DFT results

[a collision-limit estimate on ωB97M(2)//PBE0-D3(BJ)] gas-phase reaction Al(NMe2) → Al + NMe2 (remark: not checked against measurements): upper-limit estimate of log10(k∞ / s⁻¹) at T = 200 °C = -24.2, upper-limit estimate of log10(k∞ / s⁻¹) at T = 300 °C = -17.0, upper-limit estimate of log10(k∞ / s⁻¹) at T = 400 °C = -11.9